{"compound": "CsCl-type RuSi", "space_group": "Pm-3m", "system": "P substituting for Si, 1 in 16", "method": "PET-OMat-S (machine-learned potential)", "substitution energy E_sub [eV]": 0.86}
{"compound": "W3MoTe8", "space_group": "Pmm2", "system": "Br at the Te position (BrTe) (site 3 of 4), 1 out of 16", "method": "r²SCAN+D3(BJ)", "substitution energy E_sub [eV]": 0.25}
{"compound": "1T-TiS2", "system": "Ta at the Ti position (TaTi), 1 out of 9", "method": "PET-MAD-S 1.6 (machine-learned potential)", "remark": "doubtful: it includes the strain energy of another functional's geometry", "substitution energy E_sub [eV]": 0.65}
{"compound": "InGaSSe", "system": "Br at the S position (BrS) in a sheet, 1 out of 9", "method": "PBE", "remark": "doubtful", "substitution energy E_sub [eV]": 0.72}
{"compound": "trigonal Cs3Sb2Cl9", "space_group": "P321", "system": "As at the Sb position (AsSb), 1 out of 4", "method": "MACE-MPA-0 (machine-learned potential)", "substitution energy E_sub [eV]": 0.75}
{"compound": "Sr2SeS", "space_group": "P4/mmm", "system": "Sb substituting for Se, 1 in 8", "method": "PBE", "substitution energy E_sub [eV]": 3.74}
{"compound": "zinc-blende GaP", "space_group": "F-43m", "system": "Te substituting for P, 1 in 16", "method": "PBEsol", "substitution energy E_sub [eV]": 1.53}
{"compound": "rutile (TiO2)", "system": "F at the O position (FO), 1 out of 16", "method": "PBEsol", "substitution energy E_sub [eV]": -0.45}
{"compound": "Ba2ZrSnO6", "space_group": "P4/mmm", "system": "Lu at the Ba position (LuBa), 1 out of 6", "method": "PET-OMat-S (machine-learned potential)", "substitution energy E_sub [eV]": 0.27}
{"compound": "SnO2", "space_group": "Cmmm", "system": "Ti at the Sn position (TiSn) (site 2 of 2), -2.4% biaxial strain in the (110) plane, 1/8 doping", "method": "SevenNet-0+D3(BJ) (machine-learned potential)", "substitution energy E_sub [eV]": -3.84}
{"compound": "ZrTi3Si4", "space_group": "Pm", "system": "Ag at the Ti position (AgTi) (site 2 of 3), 1 out of 12", "method": "PET-OMAD-S (machine-learned potential)", "remark": "doubtful: the cell isn't fully relaxed", "substitution energy E_sub [eV]": 3.07}
{"compound": "SnSi4C5", "space_group": "P3m1", "system": "P at the C position (PC) (site 3 of 5), 1 out of 15", "method": "MACE-MPA-0 (machine-learned potential)", "substitution energy E_sub [eV]": 1.49}
{"compound": "InP", "system": "Ga at the In position (GaIn), 1 out of 16", "method": "LDA", "remark": "doubtful", "substitution energy E_sub [eV]": -0.27}
{"compound": "CdAl2O4", "space_group": "I4_1/amd", "system": "Cu at the Cd position (CuCd), 1 out of 4", "method": "PBE", "substitution energy E_sub [eV]": 1.43}
{"compound": "YN", "space_group": "P6_3/mmc", "system": "C at the N position (CN), 1 out of 24", "method": "r²SCAN+rVV10", "remark": "doubtful: it includes the strain energy of another functional's geometry", "substitution energy E_sub [eV]": 4.27}
{"compound": "Pt2Si", "space_group": "I4/mmm", "system": "Zn at the Si position (ZnSi), 1 out of 8", "method": "PBE", "remark": "doubtful: the cell's symmetry or starting geometry may have kept it from a lower structure", "substitution energy E_sub [eV]": 0.89}
{"compound": "Cd5HgS6", "space_group": "Pm", "system": "Al substituting for Cd (site 1 of 5), 1 in 10", "method": "r2SCAN", "substitution energy E_sub [eV]": -0.29}
{"compound": "kesterite Cu2ZnSiSe4", "system": "Ga at the Si position (GaSi), 1 out of 4", "method": "SevenNet-l3i5 (machine-learned potential)", "substitution energy E_sub [eV]": -0.39}
{"compound": "CdZnTe2", "space_group": "P3m1", "system": "Hg substituting for Cd (site 3 of 3), 1 in 12", "method": "PBEsol", "substitution energy E_sub [eV]": 0.51}
{"compound": "Be3CuO4", "space_group": "Amm2", "system": "N at the O position (NO) (next to 4 Be), 1 out of 16", "method": "PBEsol", "remark": "doubtful: it includes the strain energy of another functional's geometry", "substitution energy E_sub [eV]": 5.11}
{"compound": "ScInN2", "space_group": "Pmn2_1", "system": "O at the N position (ON) (next to 1 In and 3 Sc), 1 out of 16", "method": "PBEsol", "substitution energy E_sub [eV]": -2.47}
{"compound": "MoSiC2", "space_group": "P3m1", "system": "As at the C position (AsC) (next to 4 Mo), 1 out of 16", "method": "LDA", "substitution energy E_sub [eV]": 0.69}
{"compound": "Bi2Sb2SeTe5", "space_group": "Cm", "system": "As at the Bi position (AsBi) (site 1 of 2), 1 out of 6", "method": "LDA", "remark": "doubtful: it includes the strain energy of another functional's geometry", "substitution energy E_sub [eV]": 0.54}
{"compound": "InGa2As2Sb", "space_group": "P3m1", "system": "Bi at the Sb position (BiSb), 1 out of 4", "method": "LDA", "substitution energy E_sub [eV]": 0.47}
{"compound": "InGa3AlSb5", "space_group": "Cm", "system": "Si at the Sb position (SiSb) (next to 1 Ga and 3 In), 1 out of 15", "method": "PBE", "remark": "doubtful", "substitution energy E_sub [eV]": 0.71}
{"compound": "WMoO2S2", "space_group": "P-6m2", "system": "In at the Mo position (InMo), -1% biaxial strain in the (0001) plane (indexed on the ordered cell), 1 in 4", "method": "PBEsol", "remark": "doubtful: it includes the strain energy of another functional's geometry", "substitution energy E_sub [eV]": 4.57}
{"compound": "Ba2Pd7Hg3O14", "space_group": "C2/m", "system": "Pt at the Pd position (PtPd) (site 4 of 4), 1 out of 7", "method": "WC", "remark": "doubtful: it includes the strain energy of another functional's geometry", "substitution energy E_sub [eV]": -0.17}
{"compound": "SnGe15", "space_group": "P3m1", "system": "Al at the Ge position (AlGe) (site 5 of 15), 1 out of 45", "method": "r2SCAN", "substitution energy E_sub [eV]": 0.12}
{"compound": "α-Si3N4", "system": "C at the N position (CN) (site 3 of 4), 1 out of 16", "method": "SevenNet-0 (machine-learned potential)", "substitution energy E_sub [eV]": 3.56}
{"compound": "CuPt-type Ga2AsSb", "system": "P at the As position (PAs), 1 out of 7", "method": "PBE+D3", "remark": "doubtful: it includes the strain energy of another functional's geometry", "substitution energy E_sub [eV]": 0.02}
{"compound": "YSc2AlN4", "space_group": "Cm", "system": "C at the N position (CN) (next to 1 Al, 4 Sc and 1 Y), 1 out of 16", "method": "r2SCAN", "substitution energy E_sub [eV]": 4.28}
{"compound": "GaAlO3", "system": "Hg at the Ga position (HgGa) in a sheet, 1 out of 7", "method": "r²SCAN+rVV10", "remark": "doubtful: it includes the strain energy of another functional's geometry", "substitution energy E_sub [eV]": 5.74}